InGaZnO4 in the amorphous phase, O atom (bonded to 1 In and 3 Ga; 2.93 Å from the defect) at an O vacancy holding one H (charge -1; as H on metal; the missing O was bonded to 2 In, 1 Ga and 1 Zn; nearest metals Zn at 1.6 Å, Ga at 2.2 Å, In at 2.4 Å, Ga at 3.1 Å and In at 3.3 Å) | LAK on r²SCAN geometries (remark: such values missed their lab check; a learned potential made the glass; metals trap two of the electrons, and in HSE06 such forms are almost never as stable as charge +1; the sign means little, as η is near 1) | electric quadrupole coupling constant C_Q of the O-17 nucleus: 2.94 MHz
amorphous In-Ga-Zn-O (In:Ga:Zn = 2:1:2), O atom (bonded to 1 In, 1 Ga and 1 Zn; 3.13 Å from the defect) at an O vacancy (charge 0; the missing O was bonded to 1 In, 1 Ga and 2 Zn; nearest metals Zn at 1.6 Å, Ga at 1.8 Å, Zn at 1.8 Å, In at 2.9 Å and Zn at 3.4 Å) | HSE06 on r²SCAN geometries (remark: such values missed their lab check; a learned potential made the glass) | electric quadrupole coupling constant C_Q of the O-17 nucleus: 4.58 MHz
amorphous In-Ga-Zn-O (In:Ga:Zn = 1:3:2), O atom (neighbours Ga at 1.85 Å (which has 4 O), Ga at 1.93 Å (4 O), Zn at 1.97 Å (4 O); 3.58 Å from the defect) at an O vacancy holding one H (charge -1; as H on metal; the missing O was bonded to 2 In and 1 Ga; nearest metals Ga at 1.8 Å, In at 1.8 Å, In at 2.0 Å, Ga at 3.2 Å and Ga at 3.2 Å) | HSE06 on r²SCAN geometries (remark: such values missed their lab check; a learned potential made the glass; it may ionize in a larger cell; metals trap two of the electrons, and in HSE06 such forms are almost never as stable as charge +1) | electric quadrupole coupling constant C_Q of the O-17 nucleus: 5.00 MHz | asymmetry ηQ of the quadrupole coupling tensor: 0.47
amorphous Ga-Zn oxide (Ga:Zn = 1:5), O atom (bonded to 4 Zn; 3.62 Å from the defect) at an O vacancy holding two H (charge +2; as one H on metal and a hydroxyl; the missing O was bonded to 2 Ga and 1 Zn; nearest metals Ga at 1.4 Å, Zn at 1.9 Å, Ga at 2.3 Å, Zn at 3.6 Å and Zn at 3.6 Å) | HSE06 on r²SCAN geometries (remark: such values missed their lab check; a learned potential made the glass; includes a lasting rearrangement of the glass) | electric quadrupole coupling constant C_Q of the O-17 nucleus: 1.78 MHz
amorphous In-Ga-Zn oxide (In:Ga:Zn = 4:2:3), O atom (bonded to 1 In, 1 Ga and 1 Zn; 3.61 Å from the defect) at an O vacancy (charge 0; the missing O was bonded to 2 In and 1 Ga; nearest metals Ga at 1.6 Å, In at 1.8 Å, In at 1.9 Å, In at 3.1 Å and Ga at 3.3 Å) | DFT-r2SCAN (remark: such values missed their lab check; a learned potential made the glass) | electric quadrupole coupling constant C_Q of the O-17 nucleus: 4.65 MHz | asymmetry ηQ of the quadrupole coupling tensor: 0.23
amorphous In-Ga mixed oxide with a molar In-to-Ga ratio of 3:1, O atom (bonded to 1 In and 2 Ga; to 2 In and 1 Ga without the defect; 2.92 Å from the defect) at interstitial H (charge -1; as a hydroxyl; nearest metals Ga at 2.5 Å, In at 2.6 Å, In at 2.9 Å, Ga at 3.0 Å and In at 3.1 Å) | HSE06 on r²SCAN geometries (remark: such values missed their lab check; a learned potential made the glass; metals trap two of the electrons, and in HSE06 such forms are almost never as stable as charge +1) | electric quadrupole coupling constant C_Q of the O-17 nucleus: 5.74 MHz
amorphous In-Ga oxide (In:Ga = 1:1), O atom (bonded to 1 In and 2 Ga; 3.40 Å from the defect) at an O vacancy holding two H (charge 0; as two H on metals; the missing O was bonded to 2 In and 1 Ga; nearest metals Ga at 1.9 Å, In at 2.1 Å, In at 2.2 Å, Ga at 3.6 Å and In at 3.7 Å) | HSE06 on r²SCAN geometries (remark: such values missed their lab check; a learned potential made the glass) | electric quadrupole coupling constant C_Q of the O-17 nucleus: 5.70 MHz
amorphous In-Ga-Zn-O (In:Ga:Zn = 1:3:6), O atom (bonded to 1 Ga and 2 Zn at 1.80 to 1.88 Å), undefected host, quenched structure no. 3 | DFT-r2SCAN (remark: such values missed their lab check; a learned potential made the glass) | electric quadrupole coupling constant C_Q of the O-17 nucleus: 4.98 MHz | asymmetry ηQ of the quadrupole coupling tensor: 0.53